Computed values

Ba2Sr3InGa5 [P-6m2], V_Ga (q = 0) defect (3-fold site), 33-atom host supercell; HSE12s; density of states within about 0.4 eV of the Fermi level: 0.484 states/eV per atom
BaMoF6 [R-3m], (11-20) facet, d_slab = 11.2 Å; BEEF-vdW (remark: doubtful); largest spin moment on one atom: 1.756 μB
MnBiS2Br [C2/m], Bi_S (q = 0) defect (3-fold site), 30-atom supercell, referenced to the pure elements; HSE06 (remark: not the ground state; doubtful: it includes the strain energy of another functional's geometry); formation energy: 2.53 eV
Sb4In2Se3S5Cl2 [P1]; PBEsol; lattice constant a: 6.496 Å; lattice constant b: 7.781 Å; lattice constant c: 8.291 Å; mean distance from Se to its 3 nearest neighbours: 2.740 Å; mean distance from S to its 3 nearest neighbours: 2.619 Å
Mg4La2PtAg [Amm2], (010) facet, d_slab = 11.0 Å; r²SCAN+SOC (remark: doubtful: it includes the strain energy of another functional's geometry); surface energy: 0.99 J/m2
Na2LaSbTe2S2 [P2/m]; LDA (remark: doubtful: it includes the strain energy of another functional's geometry); energy of mixing from Na2LaSbTe4 and Na2LaSbS4 in the P2/m structure: 24.58 meV/atom
Co2PtNi3 [R-3m]; r2SCAN; volume: 11.5 Å³/atom
Ti2AlN [P63/mmc], Si substituting for Al, 1 in 8; PET-OMat-S (machine-learned potential); substitution energy: -0.12 eV
InSnBi, (100) thin film, roughly 9 Å in thickness, outermost In sites occupied by Au; PBEsol (remark: doubtful); density of states within about 0.2 eV of the Fermi level: 0.527 states/eV per atom
ZrSnS4 [C2/c], nanosheet, layer count 2; rev-vdW-DF2; electron affinity: 5.96 eV
Ti5WRu6 [Immm], (001) surface, 19.4 Å film; PBEsol; surface energy: 2.59 J/m2
ordered InSe0.75S0.25 [P-3m1], V_Se (q = 0) defect (site 1 of 3), 48-atom supercell, referenced to the pure elements; HSE06+D3(BJ) (remark: doubtful: it includes the strain energy of another functional's geometry); formation energy: 2.80 eV
K8BC7 [P1], middle dopant pair; WC; net spin moment of the cell: 2 μB; largest spin moment on one atom: 0.546 μB
CdHg2Te3 [Pm]; r²SCANh+SOC; computed widest gap near the Fermi level: 0.209 eV; computed gap between filled and empty levels: 0.209 eV
Sn4S3Se4Te [Pm], neutral Sn-on-S antisite (site 3 of 3), 24-atom cell; rVV10; density of states within about 0.4 eV of the Fermi level: 0.354 states/eV per atom
ZnTa2N4 [I4_1/amd], Cu_Zn defect, on 1 of 4 sublattice sites; PBEsol+SOC (remark: doubtful); net spin moment of the cell: 0.453 μB; largest spin moment on one atom: 0.170 μB; largest orbital moment on one atom, in size: 0.027 μB
TaTi5O12 [C2/m], S_O defect (site 2 of 5), on 1 of 24 sublattice sites; MACE-MPA-0 (machine-learned potential); substitution energy: 4.75 eV
ordered Y3Sc0.5Ga0.5N4 [R-3m], Li_i (q = 0) defect, 48-atom host supercell; r2SCAN; largest shift of a host atom: 0.278 Å
Ir3Rh [I4/mmm], (100) facet, d_slab = 7.6 Å; BLYP; density of states within about 0.2 eV of the Fermi level: 1.584 states/eV per atom
Ti5Ni3 [P4/mmm], (110) facet, d_slab = 6.3 Å; SevenNet-0 (machine-learned potential); surface energy: 1.65 J/m2
Ti5Co3Al2 [P4/mmm]; PBEsol (remark: doubtful: it relaxed to a cell whose proportions differ from the given one's by over 8%); lowest optical phonon at the zone centre (negative if imaginary): 61.32 cm⁻¹
TaMoS2Te2 [Pm], nanosheet, layer count 3; LDA; computed band gap: 0.00 eV
Ti6AuGa5 [Immm]; r2SCAN; formation energy: -0.52 eV/atom
Ca2GeP2 [Cmc21], (100) surface, 7.6 Å film; PBEsol+D3(BJ) (remark: doubtful: it includes the strain energy of another functional's geometry); surface energy: 1.14 J/m2